Compound	Case	Method	TS distance between the two H atoms that become bonded [Å]	TS bond length of the Si–H bond that is cleaved [Å]	TS bond length of the Ge–H bond that is cleaved [Å]	Lower-bound estimate of the transition structure's imaginary frequency [cm-1]
otherwise Cl-covered Si(001)-2×1 with rebonded SB steps	reaction H* + H* → H2(g) (recombinative desorption) at two neighbouring rebonded atoms at a step's foot (Si-H and Ge-H), 4.73 nm² cell	r2SCAN+rVV10	0.79	2.34	2.37	211